Calculated properties

[transition-state theory on r2SCAN+rVV10] pristine amorphous Al2O3, reaction [C6H6N]* + HfCl4 → Cl* + [C6H6N]HfCl3 at a full inhibitor layer of aniline (bound by aniline → C6H6N* + H*; 2.7 per nm²), less one molecule per cell,, 1.11 nm² periodic slab, gas held at 10 Pa (remark: not checked against measurements; from a constrained structure, not a true saddle; one patch of a glass that a learned potential made; the products lie above the transition state; with estimated vibrations): log10(r_net / s⁻¹) per site at 150 °C, competing reactions neglected = -6.8, log10(r_net / s⁻¹) per site at 250 °C, competing reactions neglected = -3.0, log10(r_net / s⁻¹) per site at 350 °C, competing reactions neglected = -0.6
[transition-state theory on rev-vdW-DF2//r2SCAN+rVV10] bare Ru(0001) surface, reaction HfCl4 → HfCl3* + Cl* at a full inhibitor layer of 1,3-diisopropylimidazol-2-ylidene (bound by IiPr → C9H15N2* + ½ H2; 1.9 per nm²), less one molecule per cell,, 1.57 nm² periodic slab, gas held at 10 Pa (remark: not checked against measurements; with estimated vibrations): Arrhenius activation energy for reaction from the adsorbed state (250 °C) = 0.13 eV, log k (base 10, k in s⁻¹) for the surface reaction from the adsorbed state at 250 °C = 11.8, log10 of the back-reaction rate constant in s⁻¹ at 250 °C = 11.8, lg(rf / s⁻¹) per site, reverse reaction excluded, T = 250 °C = 4.1
[optB88-vdW//r2SCAN+rVV10] TiN(111) capped with a complete NH layer in place of the next N layer, tricarbonyl(trimethylenemethane)ruthenium adsorbed, 0.93 nm² periodic slab model (remark: not checked against measurements): energy of molecular adsorption, with negative values meaning bound = -0.58 eV
[rev-vdW-DF2//r2SCAN+rVV10] bare Cu(111) surface, reaction Ru(EtCp)(dmpd) → C14H19Ru* + H* (by C-H scission; Ru(EtCp)(dmpd) = (2,4-dimethylpentadienyl)(ethylcyclopentadienyl)ruthenium) at a full inhibitor layer of 3-hexyne (bound by hexyne → C6H9* + ½ H2; 2.7 per nm²), 1.48 nm² periodic slab model (remark: not checked against measurements; an unconfirmed saddle; the inhibitors move aside, over an unknown barrier): TS energy relative to separated reactants = 1.35 eV, barrier height measured from the adsorbed state = 1.93 eV, change in transition-state energy due to the inhibitor (inhibited − uninhibited, most favorable site on each) = 1.02 eV
[transition-state theory on optB88-vdW//r2SCAN+rVV10] amorphous MoO3 with 4.1 OH per nm² (a model of molybdenum's native oxide), carrying the product of O-H* + MoO2Br2 → O-MoO2Br* + HBr, reaction MoO2Br* + H2 → (MoO2Br·H2)* (with its H-H bond parted), 1.46 nm² cell, gas at 10 Pa (remark: not checked against measurements; a structure isn't fully relaxed; one patch of a glass that a learned potential made; the path was followed in a higher electronic state; the precursor's own reaction is doubtful; with estimated vibrations): log k (base 10, k in s⁻¹) for the surface reaction from the adsorbed state at 250 °C = -7.1
[transition-state theory on HSE06-D3(BJ)//r2SCAN+rVV10] amorphous HfO2 with 6.7 OH per nm², reaction O-H* + HfCl4 → O-HfCl3* + HCl at a full inhibitor layer of FC6H4NH2 (bound by FC6H4NH2 + OH* → C6H5NF* + H2O; 3.3 per nm²), less one molecule per cell,, 1.19 nm² cell, gas at 10 Pa (remark: not checked against measurements; one patch of a glass that a learned potential made; with estimated vibrations): Arrhenius activation energy for reaction from the adsorbed state (250 °C) = 1.79 eV, log k (base 10, k in s⁻¹) for the surface reaction from the adsorbed state at 250 °C = -4.2, log10 of the back-reaction rate constant in s⁻¹ at 250 °C = 8.0, decadic logarithm of the reaction probability per incident molecule at 250 °C = 0.0
[r2SCAN+rVV10] bare W(110) surface, reaction C4H7O* + H2O → C4H8O + OH* at a full inhibitor layer of butanoic acid (bound by nPrCOOH → C4H7O* + O* + ½ H2; 4.0 per nm²), 1.48 nm² periodic slab model: dTS(H–C) of the bond formed in the reaction = 1.60 Å, O–H separation at the saddle point for the bond that breaks = 1.13 Å, C-W interatomic distance at the TS geometry (min. of 3 bonds broken in the reaction) = 2.19 Å, longest of the 3 scissile C–W bond lengths in the TS geometry = 2.78 Å, O-W interatomic distance at the TS geometry (min. of 3 bonds broken in the reaction) = 2.14 Å, longest of the 3 scissile O–W bond lengths in the TS geometry = 2.40 Å
[r2SCAN+rVV10] methylated amorphous SiO2 (a model of SiOCH), with 2.8 Si-CH3 and 1.4 OH per nm², carrying the product of O-H* + Mo(MeCp)(CO)2(NO) → O-Mo(CO)2(NO)* + MeCpH, H2 adsorbed, 1.45 nm² periodic slab model (remark: not checked against measurements; one patch of a glass that a learned potential made; the slab may have a lower form): energy of molecular adsorption, with negative values meaning bound = -0.05 eV
[transition-state theory on HSE06-D3(BJ)//r2SCAN+rVV10] β-Si3N4(0001) with 6.0 Si-H and 6.0 NH per nm², reaction Si-H* + Ru(EtCp)2 → Si-Ru(EtCp)* + EtCpH (Ru(EtCp)2 = bis(ethylcyclopentadienyl)ruthenium), 1.50 nm² cell, gas at 10 Pa (remark: r2SCAN+rVV10 missed its lab check on sticking probabilities): log10(r_net / s⁻¹) per site at 150 °C, competing reactions neglected = -24.2, log10(r_net / s⁻¹) per site at 250 °C, competing reactions neglected = -19.8, log10(r_net / s⁻¹) per site at 350 °C, competing reactions neglected = -16.7, log10(r_net / s⁻¹) per site at 450 °C, competing reactions neglected = -14.5
[r2SCAN+rVV10] Si(100)-(2×1) surface with one NH2 and one H per dimer and all NH2 groups aligned on one side of the row, reaction Si-H* + Ru(EtCp)2 → Si-Ru(EtCp)* + EtCpH (Ru(EtCp)2 = bis(ethylcyclopentadienyl)ruthenium) at a full inhibitor layer of butanethiol (bound by BuSH + NH2* → C4H9S* + NH3; 3.4 per nm²), less one molecule per cell,, 1.18 nm² periodic slab model (remark: a spectator ligand has slipped on or left its metal; an unconfirmed saddle): reacting H···C separation at the transition state = 2.68 Å, reacting Ru···Si separation at the transition state = 3.37 Å, reacting Si···H separation at the transition state = 1.57 Å, reacting Ru-C distance at the transition state, shortest of 5 = 2.12 Å, longest of the 5 reacting Ru–C distances at the transition state = 2.15 Å
[rev-vdW-DF2//r2SCAN+rVV10] bare Mo(110) surface, MoF6 adsorbed on a full inhibitor layer of pyridine (bound by pyridine → C5H4N* + ½ H2; 4.6 per nm²), less one molecule per cell,, 1.54 nm² periodic slab model (remark: not checked against measurements; the inhibitors move aside, over an unknown barrier): energy of molecular adsorption, with negative values meaning bound = -2.18 eV
[transition-state theory on rev-vdW-DF2//r2SCAN+rVV10] bare Pt(111) surface, reaction Ru(dmpd)2 → C14H21Ru* + H* (by C-H scission; Ru(dmpd)2 = bis(2,4-dimethylpentadienyl)ruthenium), 1.07 nm² periodic slab, gas held at 10 Pa (remark: this method missed its lab check on sticking probabilities; a higher saddle may lie on the way; assumes that the H is carried off; its electronic state is in doubt; the adsorbed molecule has a nearly broken bond): log10(r_net / s⁻¹) per site at 150 °C, competing reactions neglected = 1.3, log10(r_net / s⁻¹) per site at 250 °C, competing reactions neglected = 3.6, log10(r_net / s⁻¹) per site at 350 °C, competing reactions neglected = 4.1, log10(r_net / s⁻¹) per site at 450 °C, competing reactions neglected = 4.1
[transition-state theory on optB88-vdW//r2SCAN+rVV10] bare Co(0001) surface, reaction Ru(tmm)(CO)3 → C7H5O3Ru* + H* (by C-H scission; Ru(tmm)(CO)3 = tricarbonyl(trimethylenemethane)ruthenium) at a full inhibitor layer of butanal (bound by butanal → C4H7O* + ½ H2; 6.1 per nm²), 1.47 nm² periodic slab, gas held at 10 Pa (remark: not checked against measurements; a structure isn't fully relaxed; from a constrained structure, not a true saddle; the inhibitors move aside, over an unknown barrier; with estimated vibrations): Arrhenius activation energy for reaction from the adsorbed state (250 °C) = 4.57 eV, log k (base 10, k in s⁻¹) for the surface reaction from the adsorbed state at 250 °C = -31.8, decadic logarithm of the reaction probability per incident molecule at 250 °C = -45.6
[transition-state theory on r2SCAN+rVV10] hydroxylated m-ZrO2(-111) with 4.5 bridging OH/nm², reaction Si(nPr)(OMe)3 → Si(nPr)(OMe)2* + OMe* (with one of the surface's OH pulled off it and onto the Si; Si(nPr)(OMe)3 = trimethoxy(propyl)silane), 1.33 nm² periodic slab, gas held at 10 Pa (remark: this method missed its lab check on sticking probabilities; a higher saddle may lie on the way; includes a rearrangement of the surface; with estimated vibrations): base-10 logarithm of the Arrhenius A factor for reaction from the adsorbed precursor state in s⁻¹ at 250 °C = 12.8, log k (base 10, k in s⁻¹) for the surface reaction from the adsorbed state at 250 °C = 6.5
[rev-vdW-DF2//r2SCAN+rVV10] Ge(100)-(2×1), with one H on each dimer atom, reaction PH2(tBu) → PH2* + tBu* (PH2(tBu) = (tert-butyl)phosphine), 1.28 nm² cell (remark: r2SCAN+rVV10 missed its lab check on barriers; a higher saddle may lie on the way; a lower path may exist): barrier height measured from the adsorbed state = 3.12 eV, TS energy relative to separated reactants = 2.80 eV